Relaxed structures from a DFT study of a Si dangling bond (backed by two Si and one Ge, a model of the Pb1 centre) near the interface of SiO2 on Si0.75Ge0.25(001) strained to Si

They can include metastable forms and reference structures, such as a clean host or a free molecule. Learned potentials proposed many of the starting structures, and made any amorphous part.

A reaction's end (Ge20H6O69Si113, charge -1, net moment 1 μB), relaxed in r2SCAN:
208
Lattice="10.8886 0 0 0 10.8886 0 0.5327 0.1803 30.2467" pbc="T T T"
O 2.835 8.214 0.14
O 8.348 2.725 0.239
Si 4.428 4.129 0.645
Si 1.681 7.121 0.603
Si 3.955 9.333 0.638
Si 1.309 1.303 0.716
Si 7.274 1.583 0.769
Si 9.46 3.791 0.848
Si 7.48 7.397 0.77
Si 9.166 9.118 0.756
Si 2.836 5.431 1.846
Si 5.601 8.221 1.944
Si 2.848 0.054 1.973
Si 8.346 5.538 1.972
Si 0.117 8.219 1.973
Si 5.707 2.787 2.059
Si 8.313 10.864 2.097
Si 0.066 2.62 2.181
Si 4.234 1.423 3.326
Si 1.526 4.083 3.315
Si 4.223 6.796 3.259
Si 1.494 9.57 3.347
Si 7.026 4.169 3.401
Si 9.721 6.823 3.38
Si 6.874 9.565 3.409
Si 9.629 1.296 3.523
Si 2.892 8.187 4.648
Si 2.897 2.777 4.704
Ge 5.551 5.463 4.741
Si 8.318 8.204 4.702
Ge 5.524 0.034 4.787
Si 8.332 2.776 4.776
Ge 0.158 5.419 4.757
Ge 0.141 10.836 4.841
Ge 1.558 6.849 6.126
Ge 6.967 6.86 6.145
Si 4.169 9.51 6.141
Ge 1.541 1.415 6.151
Ge 6.951 1.43 6.17
Si 4.208 4.093 6.154
Si 9.682 4.07 6.183
Si 9.625 9.49 6.187
Si 5.56 2.77 7.54
Si 8.32 5.438 7.514
Si 2.888 5.456 7.535
Si 5.555 8.206 7.525
Si 11.017 8.165 7.52
Si 2.857 10.88 7.525
Si 8.31 10.9 7.535
Si 0.142 2.74 7.559
Si 4.198 1.392 8.856
Si 9.65 1.384 8.912
Si 1.536 4.083 8.891
Si 6.966 4.092 8.888
Si 4.216 6.843 8.907
Si 9.664 6.806 8.87
Si 1.491 9.521 8.88
Si 6.932 9.554 8.88
Si 8.31 8.185 10.192
Si 2.908 2.749 10.257
Si 8.308 2.757 10.28
Ge 5.582 5.439 10.28
Ge 11.016 5.418 10.26
Si 2.859 8.211 10.267
Ge 5.526 10.915 10.257
Ge 10.999 10.86 10.289
Si 9.594 9.475 11.646
Ge 1.555 1.379 11.657
Ge 6.89 1.426 11.692
Si 4.24 4.065 11.696
Si 9.665 4.076 11.687
Ge 1.525 6.809 11.676
Ge 6.985 6.864 11.665
Si 4.167 9.578 11.682
Si 11.052 2.724 13.012
Si 8.355 5.478 13.049
Si 10.939 8.122 13.013
Si 5.548 8.235 12.988
Si 8.205 10.82 12.97
Si 2.917 5.419 13.051
Si 2.867 10.912 13.132
Si 5.553 2.783 13.178
Si 9.617 1.278 14.194
Si 1.419 9.455 14.324
Si 1.544 4.062 14.385
Si 4.27 6.869 14.358
Si 6.884 9.508 14.429
Si 7.023 4.177 14.455
Si 9.671 6.794 14.5
Si 4.165 1.44 14.581
Si 8.691 2.918 15.552
Si 10.885 10.787 15.585
Si 2.764 8.105 15.669
Ge 11.037 5.324 15.828
Ge 5.775 5.721 15.835
Si 8.278 8.201 15.803
Ge 5.473 10.814 15.896
Si 2.964 2.981 15.95
H 7.557 1.924 16.205
O 0.982 0.993 16.293
Si 4.194 4.586 17.064
Si 1.772 6.526 17.097
Si 3.877 9.522 17.115
Si 9.426 9.743 17.084
Si 7.089 0.937 17.327
Si 9.909 3.784 17.299
Si 0.673 2.127 17.435
O 2.212 2.709 17.438
Ge 6.943 7.156 17.503
O 3.034 5.614 17.634
O 8.353 10.881 17.672
H 2.957 10.468 17.808
O 5.006 3.951 18.335
O 1.096 7.195 18.426
O 10.001 8.969 18.415
O 6.779 1.982 18.514
Si 5.329 8.533 18.61
O 11.178 1.223 18.748
Si 6.287 3.407 19.138
O 7.513 4.46 19.226
O 9.587 6.44 19.246
Si 10.64 7.676 19.17
Si 8.014 6.009 19.392
O 5.894 9.867 19.439
O 4.783 7.51 19.783
Si 10.893 1.261 20.325
O 5.78 3.12 20.629
O 9.303 1.183 20.703
O 11.073 8.166 20.654
O 0.622 2.63 20.898
O 4.626 0.785 21.038
O 7.729 6.345 20.978
Si 5.622 10.408 20.953
O 0.687 10.814 20.968
O 3.208 2.947 21.292
Si 4.567 7.661 21.384
Si 4.674 2.339 21.497
O 1.573 4.985 21.625
Si 10.94 9.466 21.603
O 7.03 10.887 21.557
O 3.037 7.275 21.726
Si 8.585 0.258 21.831
Si 1.727 3.363 21.804
O 4.934 9.194 21.783
O 9.354 9.721 21.861
O 5.512 6.671 22.233
Si 7.015 6.112 22.415
Si 2.316 6.085 22.55
O 6.989 4.548 22.865
O 5.195 2.526 23.022
O 0.793 9.193 23.006
O 8.722 0.978 23.265
O 1.434 2.872 23.314
O 3.453 5.253 23.348
O 7.707 6.964 23.609
O 1.324 6.712 23.654
Si 6.201 3.507 23.837
H 1.905 3.271 24.053
Si 0.662 8.089 24.176
O 10.011 7.788 24.477
Si 8.097 1.22 24.727
O 7.204 2.571 24.688
O 5.34 4.386 24.891
Si 3.917 5.138 24.882
Si 8.588 7.233 24.939
O 7.202 10.809 25.149
O 4.046 6.598 25.548
O 1.365 8.63 25.507
O 2.751 4.225 25.551
O 9.337 1.46 25.736
O 8.756 5.829 25.744
O 7.954 8.37 25.913
O 5.441 8.851 25.951
H 2.835 10.61 26.068
Si 6.89 9.57 26.16
O 0.77 2.709 26.397
Si 4.545 7.68 26.65
Si 2.147 9.456 26.657
Si 10.164 2.254 26.871
Si 2.046 3.587 26.859
O 9.363 3.628 27.212
Si 8.987 5.21 27.225
O 3.249 8.419 27.282
O 3.133 2.638 27.578
O 5.303 4.174 27.647
O 6.938 10.204 27.655
O 1.644 4.808 27.825
O 5.405 6.852 27.753
O 1.094 9.988 27.764
O 10.2 6.05 27.924
O 5.388 1.468 27.965
O 7.613 5.391 28.046
O 10.348 1.207 28.097
Si 4.587 2.842 28.255
Si 6.032 5.468 28.331
Si 6.17 0.259 28.729
Si 0.595 5.56 28.799
Si 11.037 10.795 28.802
O 9.938 9.773 29.418
O 1.396 6.767 29.511
O 5.116 10.222 29.537
H 7.727 7.34 29.581
O 7.239 0.968 29.7
O 4.445 3.139 29.839
O 10.928 4.482 29.853
O 5.78 5.387 29.933
H 2.366 2.444 29.989
O 0.996 0.381 30.084

A reaction's end (Ge20H6O69Si113, charge -1, net moment 1 μB), relaxed in r2SCAN:
208
Lattice="10.8886 0 0 0 10.8886 0 0.5327 0.1803 30.2467" pbc="T T T"
O 2.813 8.203 0.146
O 8.326 2.713 0.241
Si 4.406 4.117 0.643
Si 1.656 7.106 0.593
Si 3.935 9.325 0.627
Si 1.285 1.289 0.711
Si 9.145 9.111 0.748
Si 7.25 1.57 0.763
Si 9.439 3.786 0.832
Si 7.454 7.387 0.757
Si 2.813 5.421 1.844
Si 5.581 8.212 1.939
Si 2.829 0.048 1.968
Si 8.322 5.532 1.963
Si 0.098 8.209 1.964
Si 5.686 2.774 2.056
Si 8.293 10.857 2.095
Si 0.046 2.617 2.173
Si 4.216 1.411 3.327
Si 1.501 4.079 3.317
Si 4.205 6.784 3.256
Si 1.471 9.562 3.34
Si 7.002 4.16 3.397
Si 9.701 6.813 3.372
Si 6.851 9.559 3.407
Si 9.614 1.287 3.518
Si 2.877 2.77 4.71
Ge 5.536 5.458 4.742
Si 2.871 8.181 4.651
Si 8.298 8.195 4.708
Ge 5.51 0.033 4.791
Si 8.313 2.767 4.78
Ge 0.141 5.421 4.759
Ge 0.127 10.831 4.839
Ge 1.538 6.845 6.128
Ge 6.947 6.85 6.147
Si 4.154 9.51 6.139
Ge 1.52 1.406 6.152
Ge 6.932 1.423 6.177
Si 4.193 4.09 6.155
Si 9.663 4.071 6.18
Si 9.61 9.487 6.186
Si 8.304 5.439 7.526
Si 2.874 5.462 7.54
Si 5.545 8.207 7.526
Si 11.001 8.161 7.527
Si 2.844 10.882 7.533
Si 8.299 10.899 7.543
Si 11.018 2.74 7.557
Si 5.551 2.772 7.551
Si 4.187 1.393 8.869
Si 9.637 1.389 8.916
Si 1.515 4.088 8.892
Si 6.949 4.096 8.91
Si 4.211 6.844 8.913
Si 9.654 6.802 8.885
Si 1.472 9.522 8.885
Si 6.921 9.548 8.889
Si 8.287 8.169 10.22
Si 2.884 2.757 10.265
Si 8.31 2.767 10.304
Ge 10.998 5.407 10.277
Ge 5.585 5.465 10.304
Si 2.847 8.21 10.274
Ge 5.535 10.926 10.264
Ge 10.991 10.873 10.29
Si 9.59 9.484 11.638
Ge 1.534 1.387 11.668
Ge 6.892 1.433 11.709
Si 4.221 4.084 11.694
Si 9.633 4.105 11.731
Ge 1.508 6.804 11.675
Ge 7.017 6.821 11.726
Si 4.167 9.586 11.668
Si 11.024 2.724 13.028
Si 5.549 8.235 12.965
Si 10.963 8.157 12.991
Si 8.213 10.826 12.991
Si 2.901 5.435 13.073
Si 2.885 10.946 13.122
Si 5.556 2.823 13.171
Si 8.48 5.568 13.182
Si 9.608 1.294 14.247
Si 1.453 9.487 14.285
Si 1.553 4.023 14.404
Si 7.039 4.193 14.444
Si 4.266 6.9 14.36
Si 6.828 9.538 14.415
Si 4.192 1.462 14.57
Si 9.879 7.057 14.779
Si 10.891 10.745 15.579
Si 8.354 2.668 15.676
Si 2.782 8.156 15.674
Ge 5.773 5.728 15.803
H 10.776 7.958 15.78
Si 8.174 8.262 15.831
Ge 11.106 5.336 15.852
Ge 5.561 10.927 15.9
Si 3.005 2.983 15.969
O 1.026 0.899 16.332
Si 10.019 3.605 16.99
Si 7.298 1.168 17.133
Si 4.22 4.619 17.077
Si 1.818 6.558 17.11
Si 3.941 9.601 17.076
Si 9.387 9.759 17.083
Si 0.759 2.017 17.476
O 2.26 2.66 17.457
Ge 6.894 7.16 17.506
O 3.079 5.652 17.665
O 8.401 10.963 17.666
H 3.012 10.522 17.792
O 5.058 4.025 18.349
O 6.778 2.001 18.443
O 1.122 7.231 18.43
O 9.971 8.979 18.42
Si 5.31 8.552 18.609
O 0.345 1.187 18.805
Si 6.352 3.417 19.088
O 7.629 4.434 19.118
Si 10.637 7.682 19.135
O 9.611 6.41 19.165
Si 8.033 6.009 19.341
O 5.929 9.841 19.458
O 4.709 7.551 19.779
Si 10.932 1.231 20.378
O 5.875 3.145 20.6
O 11.037 8.133 20.646
O 9.34 1.179 20.736
O 0.676 2.602 20.929
O 7.747 6.308 20.937
Si 5.639 10.42 20.943
O 4.665 0.818 20.995
O 0.704 10.775 21.014
O 3.277 3 21.219
Si 4.738 2.374 21.44
Si 4.555 7.695 21.383
Si 10.927 9.421 21.609
O 7.038 10.898 21.576
O 1.597 4.973 21.651
Si 8.596 0.245 21.841
Si 1.804 3.353 21.794
O 3.038 7.291 21.772
O 4.922 9.227 21.791
O 9.346 9.7 21.869
O 5.535 6.703 22.197
Si 7.03 6.125 22.38
Si 2.336 6.077 22.572
O 6.998 4.573 22.867
O 5.219 2.55 22.984
O 0.774 9.132 23.012
O 8.746 0.952 23.282
O 1.579 2.82 23.303
O 3.491 5.251 23.353
O 7.738 6.979 23.569
O 1.345 6.672 23.698
Si 6.216 3.515 23.822
H 2.036 3.24 24.039
Si 0.67 8.051 24.198
O 10.031 7.738 24.538
Si 8.093 1.211 24.724
O 7.218 2.572 24.668
O 5.357 4.368 24.902
Si 3.936 5.124 24.889
Si 8.576 7.22 24.93
O 7.179 10.813 25.149
O 1.382 8.628 25.511
O 2.764 4.21 25.55
O 4.051 6.579 25.57
O 8.691 5.813 25.744
O 9.321 1.439 25.753
O 7.937 8.368 25.891
O 5.425 8.845 25.955
Si 6.875 9.566 26.148
H 2.841 10.608 26.106
O 0.758 2.703 26.386
Si 4.542 7.671 26.661
Si 2.149 9.446 26.672
Si 2.035 3.579 26.847
Si 10.156 2.244 26.87
O 9.353 3.618 27.209
Si 8.961 5.196 27.217
O 3.246 8.405 27.302
O 3.113 2.628 27.582
O 6.925 10.193 27.649
O 5.281 4.171 27.655
O 1.628 4.8 27.812
O 5.41 6.851 27.767
O 1.085 9.968 27.777
O 10.181 6.042 27.902
O 5.373 1.462 27.965
O 10.352 1.205 28.104
O 7.603 5.364 28.069
Si 4.567 2.833 28.254
Si 6.02 5.458 28.338
Si 6.153 0.247 28.718
Si 0.573 5.551 28.778
Si 11.022 10.782 28.802
O 9.912 9.765 29.412
O 1.371 6.755 29.501
O 5.097 10.211 29.528
H 7.705 7.339 29.567
O 7.22 0.95 29.698
O 4.423 3.127 29.84
O 10.903 4.474 29.835
O 5.761 5.377 29.941
H 2.339 2.42 29.972
O 0.969 0.355 30.099

A reaction's end (Ge20H6O69Si113, charge -1, net moment 1 μB), relaxed in r2SCAN:
208
Lattice="10.8886 0 0 0 10.8886 0 0.5327 0.1803 30.2467" pbc="T T T"
O 2.818 8.209 0.144
O 8.33 2.721 0.242
Si 4.404 4.124 0.634
Si 1.659 7.114 0.593
Si 3.94 9.329 0.628
Si 1.287 1.296 0.708
Si 9.148 9.115 0.742
Si 7.253 1.576 0.76
Si 9.442 3.791 0.837
Si 7.457 7.393 0.757
Si 2.815 5.426 1.841
Si 5.584 8.217 1.94
Si 2.831 0.053 1.966
Si 5.684 2.782 2.049
Si 8.323 5.538 1.965
Si 0.098 8.216 1.963
Si 8.295 10.86 2.09
Si 0.049 2.622 2.174
Si 4.217 1.418 3.323
Si 1.504 4.085 3.315
Si 4.204 6.79 3.254
Si 1.471 9.569 3.339
Si 6.997 4.168 3.391
Si 9.702 6.821 3.373
Si 6.855 9.564 3.405
Si 9.613 1.293 3.514
Si 2.873 8.188 4.644
Si 2.877 2.775 4.706
Ge 5.531 5.462 4.739
Si 8.3 8.202 4.706
Ge 5.51 0.037 4.784
Si 8.311 2.776 4.765
Ge 0.142 5.425 4.755
Ge 0.123 10.836 4.836
Ge 1.519 1.411 6.149
Ge 1.541 6.851 6.125
Ge 6.946 6.855 6.143
Si 4.154 9.515 6.134
Ge 6.934 1.432 6.167
Si 4.189 4.093 6.153
Si 9.661 4.073 6.169
Si 9.611 9.491 6.189
Si 5.548 2.774 7.543
Si 8.307 5.442 7.516
Si 2.869 5.46 7.538
Si 5.542 8.211 7.525
Si 11.007 8.169 7.529
Si 2.845 10.883 7.529
Si 8.293 10.906 7.538
Si 11.005 2.741 7.55
Si 4.184 1.396 8.862
Si 9.641 1.38 8.918
Si 1.496 4.09 8.883
Si 6.953 4.096 8.893
Si 4.207 6.843 8.909
Si 9.65 6.811 8.875
Si 1.482 9.525 8.891
Si 6.912 9.564 8.882
Si 2.867 2.755 10.243
Si 8.301 8.202 10.199
Si 8.299 2.755 10.289
Ge 10.998 5.425 10.274
Ge 5.582 5.453 10.287
Si 2.852 8.209 10.281
Ge 5.519 10.929 10.268
Ge 10.998 10.868 10.303
Ge 1.542 1.387 11.678
Ge 6.893 1.425 11.709
Si 4.198 4.085 11.662
Si 9.659 4.066 11.701
Ge 1.51 6.808 11.69
Ge 6.983 6.873 11.679
Si 9.598 9.484 11.66
Si 4.167 9.581 11.689
Si 11.051 2.733 13.049
Si 10.934 8.116 13.037
Si 5.561 8.255 13.008
Si 8.226 10.835 13.002
Si 5.484 2.788 13.123
Si 2.91 5.433 13.071
Si 8.359 5.487 13.059
Si 2.858 10.911 13.148
Si 9.633 1.29 14.244
Si 6.767 4.363 14.307
Si 1.564 4.056 14.422
Si 4.226 6.932 14.368
Si 1.408 9.456 14.353
Si 6.905 9.525 14.447
Si 9.687 6.765 14.531
Si 4.195 1.418 14.577
H 7.631 3.436 15.356
Si 10.893 10.786 15.621
Si 2.781 8.178 15.725
Ge 5.712 5.819 15.847
Si 8.307 8.197 15.81
Ge 11.074 5.312 15.87
Ge 5.633 10.943 15.917
Si 8.795 2.488 16.02
Si 3.017 2.954 15.954
O 1.043 0.956 16.311
Si 4.212 4.582 17.065
Si 1.81 6.539 17.121
Si 3.987 9.628 17.083
Si 9.442 9.72 17.131
Si 7.383 1.099 17.238
Si 10.069 3.779 17.435
Si 0.77 2.081 17.478
O 2.325 2.628 17.456
Ge 6.968 7.172 17.516
O 3.047 5.591 17.648
H 3.076 10.558 17.81
O 8.317 10.742 17.78
O 5.062 3.962 18.311
O 10.077 8.933 18.423
O 6.814 1.968 18.505
O 1.143 7.152 18.482
Si 5.354 8.563 18.606
O 0.366 1.151 18.771
Si 6.328 3.384 19.12
O 7.549 4.449 19.217
Si 10.68 7.644 19.199
O 9.609 6.423 19.25
Si 8.037 5.996 19.392
O 5.931 9.851 19.475
O 4.749 7.535 19.753
Si 10.922 1.218 20.339
O 5.8 3.113 20.612
O 9.326 1.142 20.696
O 11.083 8.129 20.694
O 0.635 2.594 20.913
O 4.641 0.777 21.045
O 7.747 6.341 20.976
Si 5.636 10.398 20.97
O 0.706 10.78 21.01
O 3.225 2.946 21.265
Si 4.555 7.661 21.358
Si 4.691 2.336 21.476
O 1.576 4.963 21.627
Si 10.946 9.435 21.634
O 7.036 10.876 21.599
O 3.029 7.264 21.719
Si 8.599 0.236 21.834
Si 1.747 3.341 21.797
O 4.93 9.183 21.793
O 9.359 9.695 21.882
O 5.503 6.652 22.185
Si 7.006 6.109 22.397
Si 2.321 6.067 22.542
O 6.991 4.548 22.859
O 5.196 2.531 23.009
O 0.789 9.166 23.046
O 8.752 0.971 23.263
O 1.48 2.847 23.312
O 3.467 5.242 23.338
O 7.666 6.966 23.61
O 1.338 6.681 23.664
Si 6.204 3.503 23.824
H 1.953 3.26 24.041
Si 0.652 8.042 24.191
O 10.001 7.721 24.465
Si 8.102 1.214 24.712
O 7.211 2.565 24.672
O 5.346 4.374 24.891
Si 3.925 5.13 24.872
Si 8.562 7.214 24.93
O 7.202 10.806 25.137
O 2.754 4.225 25.548
O 4.051 6.59 25.542
O 1.321 8.567 25.55
O 9.33 1.447 25.74
O 8.704 5.812 25.746
O 7.959 8.37 25.906
O 5.442 8.845 25.941
H 2.794 10.574 26.027
Si 6.89 9.567 26.145
O 0.76 2.712 26.387
Si 4.548 7.675 26.639
Si 2.129 9.426 26.654
Si 2.038 3.586 26.846
Si 10.158 2.248 26.865
O 9.352 3.617 27.214
Si 8.966 5.196 27.221
O 3.254 8.413 27.279
O 3.118 2.632 27.571
O 5.29 4.169 27.647
O 6.93 10.201 27.643
O 5.408 6.848 27.746
O 1.634 4.803 27.82
O 1.102 9.977 27.779
O 10.185 6.042 27.907
O 5.373 1.463 27.963
O 10.354 1.203 28.095
O 7.606 5.37 28.069
Si 4.57 2.836 28.247
Si 6.021 5.461 28.328
Si 6.158 0.251 28.715
Si 0.579 5.555 28.783
Si 11.028 10.786 28.798
O 9.919 9.765 29.405
O 1.376 6.764 29.5
O 5.107 10.213 29.53
H 7.705 7.343 29.567
O 7.226 0.959 29.692
O 4.421 3.134 29.833
O 10.909 4.484 29.845
O 5.755 5.386 29.931
H 2.339 2.425 29.967
O 0.966 0.364 30.1

A reaction's end (Ge20H6O69Si113, charge -1, net moment 1 μB), relaxed in r2SCAN:
208
Lattice="10.8886 0 0 0 10.8886 0 0.5327 0.1803 30.2467" pbc="T T T"
O 2.827 8.207 0.14
O 8.34 2.718 0.238
Si 4.415 4.125 0.643
Si 1.672 7.114 0.602
Si 3.946 9.325 0.636
Si 1.301 1.291 0.719
Si 9.154 9.111 0.75
Si 7.263 1.577 0.766
Si 9.453 3.783 0.843
Si 7.468 7.387 0.765
Si 2.824 5.423 1.846
Si 5.591 8.21 1.942
Si 2.839 0.044 1.975
Si 8.334 5.529 1.968
Si 0.105 8.211 1.969
Si 5.694 2.779 2.056
Si 8.3 10.855 2.093
Si 0.056 2.611 2.178
Si 4.225 1.413 3.324
Si 1.516 4.072 3.312
Si 4.213 6.786 3.258
Si 1.482 9.558 3.346
Si 7.014 4.157 3.399
Si 9.71 6.813 3.375
Si 6.864 9.554 3.407
Si 9.618 1.284 3.52
Si 2.88 8.174 4.648
Si 2.885 2.765 4.703
Ge 5.539 5.45 4.741
Si 8.306 8.19 4.7
Si 8.318 2.76 4.774
Ge 0.144 5.405 4.751
Ge 0.129 10.824 4.84
Ge 5.514 10.91 4.783
Ge 1.529 1.402 6.149
Ge 1.543 6.831 6.121
Ge 6.956 6.845 6.143
Si 4.16 9.499 6.137
Ge 6.939 1.411 6.171
Si 4.196 4.079 6.154
Si 9.669 4.055 6.177
Si 9.614 9.474 6.186
Si 5.547 2.752 7.541
Si 2.869 5.438 7.532
Si 8.309 5.42 7.511
Si 11.003 8.145 7.517
Si 5.544 8.193 7.523
Si 2.849 10.867 7.523
Si 8.294 10.878 7.537
Si 11.013 2.723 7.556
Si 4.187 1.375 8.864
Si 9.633 1.365 8.907
Si 1.518 4.062 8.89
Si 6.955 4.073 8.884
Si 4.197 6.83 8.895
Si 9.652 6.786 8.869
Si 1.482 9.502 8.868
Si 6.921 9.53 8.89
Si 8.297 8.15 10.204
Si 2.882 2.727 10.261
Si 8.292 2.734 10.281
Ge 5.556 5.42 10.258
Ge 10.999 5.396 10.26
Si 2.851 8.202 10.263
Ge 10.984 10.83 10.27
Ge 5.52 10.899 10.264
Ge 1.531 1.337 11.65
Si 9.594 9.45 11.64
Ge 6.882 1.406 11.706
Si 9.653 4.049 11.688
Si 4.22 4.057 11.683
Ge 1.514 6.795 11.661
Ge 6.95 6.823 11.661
Si 4.16 9.562 11.689
Si 11.028 2.677 13.006
Si 2.918 5.431 13.042
Si 8.292 5.405 13.048
Si 10.939 8.098 13.009
Si 5.552 8.226 12.993
Si 8.223 10.8 12.968
Si 2.857 10.897 13.14
Si 5.515 2.775 13.167
Si 9.587 1.273 14.229
Si 1.58 4.013 14.332
Si 1.412 9.435 14.335
Si 9.588 6.792 14.439
Si 4.286 6.854 14.373
Si 6.883 9.516 14.424
Si 6.991 4.091 14.498
Si 4.151 1.437 14.586
Ge 10.721 5.009 15.548
Si 10.893 10.779 15.586
Si 8.429 2.655 15.711
Si 2.86 8.187 15.685
Ge 5.796 5.704 15.841
Si 8.274 8.205 15.81
Ge 5.595 10.937 15.887
Si 2.962 3 15.979
O 1 0.98 16.297
H 0.915 5.931 16.549
Si 7.324 1.164 17.137
Si 4.24 4.583 17.103
Si 4.001 9.632 17.095
Si 9.435 9.75 17.088
Si 9.83 3.715 17.28
Si 2.013 6.718 17.276
Si 0.648 2.112 17.43
O 2.163 2.755 17.442
Ge 6.964 7.148 17.518
O 8.365 10.878 17.646
O 3.134 5.65 17.742
H 3.043 10.536 17.795
O 5.051 3.943 18.361
O 10.026 8.967 18.415
O 6.84 1.993 18.464
O 1.178 7.269 18.541
Si 5.372 8.566 18.615
O 11.174 1.216 18.754
Si 6.349 3.379 19.135
O 9.638 6.436 19.238
Si 10.656 7.703 19.212
O 7.553 4.462 19.253
Si 8.059 6.007 19.401
O 5.946 9.859 19.48
O 4.752 7.548 19.759
Si 10.901 1.272 20.333
O 5.844 3.065 20.624
O 9.314 1.213 20.722
O 11.036 8.184 20.708
O 0.654 2.64 20.879
O 7.784 6.356 20.988
Si 5.641 10.412 20.976
O 0.689 10.827 20.988
O 4.62 0.772 21.058
O 3.249 2.975 21.249
Si 4.573 7.669 21.368
Si 4.7 2.335 21.485
O 1.595 4.994 21.608
Si 10.931 9.495 21.646
O 7.03 10.926 21.597
O 3.043 7.291 21.724
Si 1.768 3.372 21.777
O 4.963 9.186 21.804
Si 8.585 0.3 21.855
O 9.35 9.762 21.905
O 5.52 6.645 22.174
Si 7.026 6.112 22.403
Si 2.321 6.097 22.541
O 7.002 4.55 22.862
O 5.192 2.544 23.019
O 0.791 9.218 23.044
O 8.727 1.03 23.282
O 1.49 2.867 23.286
O 3.454 5.271 23.348
O 1.316 6.718 23.636
O 7.677 6.972 23.616
Si 6.199 3.52 23.836
H 1.958 3.267 24.026
Si 0.651 8.083 24.184
O 9.998 7.775 24.46
Si 8.084 1.238 24.741
O 7.187 2.585 24.709
O 5.342 4.408 24.886
Si 3.913 5.148 24.882
Si 8.573 7.236 24.937
O 7.193 10.816 25.142
O 2.752 4.224 25.544
O 1.341 8.59 25.535
O 4.029 6.605 25.556
O 8.741 5.835 25.747
O 9.316 1.46 25.762
O 7.954 8.382 25.91
O 5.438 8.851 25.947
H 2.802 10.596 26.037
Si 6.884 9.577 26.154
O 0.759 2.711 26.387
Si 4.539 7.687 26.653
Si 2.131 9.448 26.657
Si 2.035 3.59 26.849
Si 10.158 2.259 26.881
O 9.361 3.636 27.22
Si 8.975 5.215 27.228
O 3.249 8.433 27.289
O 3.117 2.641 27.576
O 5.288 4.175 27.646
O 6.928 10.209 27.649
O 1.626 4.812 27.81
O 5.397 6.854 27.755
O 1.088 9.991 27.766
O 10.185 6.057 27.931
O 5.371 1.467 27.966
O 7.6 5.387 28.048
O 10.354 1.218 28.111
Si 4.571 2.842 28.253
Si 6.019 5.467 28.33
Si 6.157 0.258 28.726
Si 0.583 5.558 28.795
Si 11.029 10.794 28.806
O 9.925 9.772 29.413
O 1.39 6.76 29.508
O 5.109 10.217 29.537
H 7.712 7.333 29.577
O 7.227 0.967 29.696
O 4.429 3.138 29.837
O 10.921 4.476 29.849
O 5.766 5.384 29.933
H 2.356 2.427 29.985
O 0.986 0.364 30.095
